When a Zn atom occupying a Hf lattice site (ZnHf) in hafnium mononitride (Fm-3m) is calculated with optB86b-vdW on r²SCAN geometries (remark: not checked against measurements), the heat of solution of zinc (references: bulk Zn and bulk Hf) is 3.44 eV.
When the reaction Mo(CO)6 → Mo(CO)5* + CO on (2×1)-reconstructed Si(100) with each dimer capped by one OH and one H (OH groups all on the same side of the row) (10 Pa gas pressure, 1.18 nm² cell) is calculated with transition-state theory on r²SCAN+rVV10 (remark: this method missed its lab check on sticking probabilities), the k_B T² d ln k/dT for the reaction from the adsorbed state at 250 °C is 1.30 eV, the log10 of the forward prefactor in s⁻¹ at 250 °C, with the adsorbed state as the initial state is 12.8, the log10 of the forward rate constant from the adsorbed state (s⁻¹) at 250 °C is 0.2, the log10 of the backward rate constant (s⁻¹) at 250 °C is 8.4 and the decadic logarithm of the reaction probability per incident molecule at 250 °C is -13.1.
When the ligand transfer F* + AlCl(CH3)2 → Cl* + AlF(CH3)2, which hands Cl to a top Ga atom (originally bonded to 6 F) on sixfold-coordinated site on GaF3(01-12) (2.01 nm^2 surface supercell) is calculated with ωB97M-V//r²SCAN+rVV10 (remark: not checked against measurements), the energy of adsorption before the reaction step (negative if bound) is -2.47 eV, the energy of reaction between the separated reactants and the separated products is -0.48 eV, the energy of reaction from the isolated reactants to the adsorbed products, without desorption is -3.04 eV and the energy change on desorption of the gaseous product is 2.57 eV.
When Y:Hf0.5Zr0.5O2, tetragonal P42/nmc, 6.25% cation-site substitution with 1.56% compensating and 3.12% additional uncompensated O-site vacancies (fully relaxed, single Hf15Zr15Y2O61 SQS) is calculated with r²SCAN+rVV10, the volume per cation is 33.30 Å3.
When the reaction of SnCl2 with N2H4 to form Sn(NH2NH)Cl and HCl in the gas phase is calculated with collision-limit rate theory on r²SCAN-D4//ωB97X-D3(BJ) (remark: the same calculation in ωB97M-V missed its lab check on rates; no saddle was found, and the real rate may be far lower), the log10 k_∞ at 100 °C (upper limit, k_∞ in cm³ molecule⁻¹ s⁻¹) is -20.3, the log10 k_∞ at 200 °C (upper limit, k_∞ in cm³ molecule⁻¹ s⁻¹) is -18.1, the log10 k_∞ at 300 °C (upper limit, k_∞ in cm³ molecule⁻¹ s⁻¹) is -16.6 and the log10 k_∞ at 400 °C (upper limit, k_∞ in cm³ molecule⁻¹ s⁻¹) is -15.6.
We ran transition-state theory on optB88-vdW//r²SCAN+rVV10 on the reaction [CH3O3S]* + Ru(tmm)(CO)3 → [CH3O3S]Ru(tmm)(CO)2* + CO (Ru(tmm)(CO)3 = tricarbonyl(trimethylenemethane)ruthenium) at a full inhibitor layer of methanesulfonic acid (bound by MeSO3H → CH3SO3* + ½ H2; 5.7 per nm²) on bare ruthenium(0001) (10 Pa gas pressure, 1.57 nm² cell) (remark: not checked against measurements; a product has no bond to the surface, and might desorb; with estimated vibrations) and found that its log10 of the first-order rate constant for desorption of the gaseous product in s⁻¹ at 250 °C is 12.9.
We ran LDA on r²SCAN+rVV10 geometries on a 180° domain wall on the (100) plane of Pca2_1 HfO2 (with the tetragonal pattern reversed and the polar layers in register, strained across the polar axis by +3% along a and 0% along b) (remark: not checked against measurements) and found that its wall energy is 287.7 mJ/m² and its domain-wall migration barrier for a one-step move of the whole wall, oxygen crossing the cation plane is 33.7 mJ/m².
We ran rev-vdW-DF2 on one Zr atom on a substrate-free 1H-NbS2 single layer with an isolated S vacancy in the upper atomic plane of S (remark: the same calculation in r2SCAN+rVV10 missed its lab check) and found that its depth of the deepest binding site below the free-atom energy (positive if bound) is 7.35 eV, its ΔE_TS for atom permeation, referenced to the gas-phase atom is -5.21 eV, its lowest-energy-site energy with respect to bulk zirconium is -1.00 eV, its E_f of the penetration transition state (μ_Zr = bulk Zr) is 1.14 eV, its ΔE_min (ref. adatom on pristine sheet) is 0.67 eV and its energy change from an adatom on the pristine sheet to the transition state for crossing the sheet is 2.81 eV.
When wurtzite ZnO with 16.7% Na and 16.7% Al on the cation sublattice (fully relaxed, single Zn32Na8Al8O48 SQS) is calculated with HSE06 hybrid DFT (remark: this method missed its lab check), the calculated bandgap energy (counting any defect levels) is 2.23 eV.
When the reaction Ru(EtCp)(dmpd) → Ru(dmpd)* + EtCp* (Ru(EtCp)(dmpd) = (2,4-dimethylpentadienyl)(ethylcyclopentadienyl)ruthenium) on bare tungsten(110) (simulation cell cross-section 1.13 nm²) is calculated with optB88-vdW//r²SCAN+rVV10 (remark: not checked against measurements), the reaction energy before product desorption, relative to the separated reactants, with the surface annealed is -4.09 eV.
We ran harmonic transition-state theory on RPBE//rev-vdW-DF2 on loss of one I atom from adsorbed SiHI to the surface, forming SiH* and I*, on Si-terminated TaSi2(10-12) (remark: the surface itself rearranges) and found that its log10(k_rev/s⁻¹) at 300 °C, per site at unit coverages is 5.1.
We ran HSE06 hybrid DFT on Pd2Sb (Cmc21) (geometry optimized at the r²SCAN level, axis convention a < c < b) and found that its ρ₀λ product along a (constant mean free path approximation) is 26.8 ×10⁻¹⁶ Ω m², its product of bulk resistivity and electron mean free path for current along b, with constant mean free path is 29.4 ×10⁻¹⁶ Ω m², its ρλ along the c axis at constant λ is 32.5 ×10⁻¹⁶ Ω m² and its resistivity × mean free path (constant MFP, based on direction-averaged conductivity) is 29.4 ×10⁻¹⁶ Ω m².
When a Mo atom occupying an In lattice site (MoIn) in bixbyite indium(III) oxide (at the In site with 6 O neighbors (average distance 2.19 Å), spin moment 1 μB in the +2 charge state and 2 μB in the +1 charge state, with the +2 charge state in a metastable structure) is calculated with DD-r²SCAN (remark: such values missed their lab check), the E_em for electron capture at q = +2 (vertical, if radiative) is 0.13 eV and the vertical absorption energy for exciting an electron from the defect at charge +1 to the conduction band is 2.01 eV.
When the reaction H2 → H* + H* on bare (110) face of RuO2 (simulation cell cross-section 1.18 nm²) is calculated with r²SCAN+rVV10 (remark: r2SCAN+rVV10's magnetism here may be an artefact), the length of the H-O bond created by the reaction, measured in the product is 0.97 angstrom.
When ZnO (P63mc) at a doping level of 1.2×10²¹ cm⁻³ (2.78% substitution of Zn by Hf) (neutral dopants in a periodic supercell, undoped r2SCAN lattice parameters, without SOC) is calculated with LAK on r²SCAN geometries (remark: not checked against measurements), the no. of mobile electrons per dopant atom is 2.
We ran r²SCAN+rVV10 on CO on an isolated monolayer of WSe2 (coverage 0.66 × 10¹⁴ cm⁻², molecular state) (remark: not checked against measurements) and found that its E_slab+ads − E_slab − E_ads,free is -0.11 eV.
When a Ga atom (with a share of the trapped electrons; neighbours O at 1.84, 1.90 and 1.99 Å; nearest metal Zn at 2.51 Å; 1.69 Å from the defect) at an O vacancy (charge 0; the missing O was bonded to 1 In, 1 Ga and 2 Zn; nearest metals Ga at 1.7 Å, Zn at 1.8 Å, Zn at 2.3 Å, In at 2.4 Å and Zn at 3.2 Å) in amorphous InGaZnO4 is calculated with r2SCAN meta-GGA (remark: such values missed their lab check; a learned potential made the glass), the NQCC C_Q for Ga-71 is -23.8 MHz and the η_Q is 0.80.
We ran DFT (PBEsol) on an atom of aluminum in place of silicon at the coincidence boundary between (0001)-oriented titanium and the Si-terminated (111) face of CoSi2 (A = 0.86 nm² per solute, coincidence lattice of 7:12 surface meshes, azimuthal rotation 10.9°, Ti strained by -2.2% and -2.2%) (remark: not checked against measurements; an idealized interface, with no sites tried inside the Ti; the partner has distorted; the interface was relaxed in a higher electronic state) and found that its minimum segregation energy over all sites, relative to a substitutional site in bulk CoSi2 (negative if bound) is -0.32 eV.
We ran LAK on r²SCAN geometries on SiGe (F-43m) at a substitutional B doping level of 8.7×10²⁰ cm⁻³ (Si-site dopant fraction x = 3.7%) (periodically doped ordered alloy, neutral impurities, r2SCAN cell parameters from before doping, excluding SOC) (remark: not checked against measurements) and found that its valence-band shift ΔE_v relative to the undoped crystal, aligned at the host cores is 0.088 eV, its spectral weight retained by the valence band edge is 99 %, its B character of the VBM is 2.1 %, its shift of the conduction band minimum on doping, referenced to the host atomic cores is 0.071 eV, its spectral weight P_Km(k) of the conduction band edge state is 99 % and its CBM weight on B is 0.8 %.
We ran PBE0-D3(BJ)//ωB97X-D3(BJ) on dissociative electron attachment to gas-phase RhH(OAc)2 forming OAc⁻ and RhH(OAc) (remark: not checked against measurements) and found that its thermodynamic threshold energy at 0 K is 0.95 eV.
We ran HSE06 on r²SCAN+rVV10 geometries on wurtzite Ga0.75Sc0.25N doped with 4.17% Y on the cation sites (zero stress, one Ga34Sc12Y2N48 SQS supercell, coherent switching path through the planar layered-hexagonal structure) (remark: not checked against measurements) and found that its activation barrier for ferroelectric switching is 251.0 meV per formula unit.
When gaseous GaBr3(NCMe)⁺ (doublet, cation of: (acetonitrile)tribromogallium) is calculated with ωB97X-D3(BJ), the largest ∠Br–Ga–N is 111 deg.
When the reaction [C2H3O2]* + Mo(CO)6 → [C2H3O2]Mo(CO)5* + CO at a full inhibitor layer of acetic acid (bound by AcOH + OH* → C2H3O2* + H2O; 5.4 per nm²) on amorphous Al2O3 with 7.2 OH per nm² (1.11 nm² cell) is calculated with r²SCAN+rVV10 (remark: one patch of a glass that a learned potential made; the reference layer relaxed to a lower form; the slab has a lower form), the transition-state Mo–O distance (reacting atoms) is 2.80 angstrom and the transition-state Mo–C distance (reacting atoms) is 3.00 angstrom.
When an interstitial P atom (P_{i}) in hafnon (hafnium orthosilicate) is calculated with G₀W₀@r²SCAN + r²SCAN relaxation energies (remark: a lower state may be missing; a charge may not be stable; an unsure finite-size correction; the carriers may be the host's own; the host's gap may be too narrow; not converged with the cell's size; not checked against measurements), the (3-/5-) charge transition level above the VBM is 7.69 eV.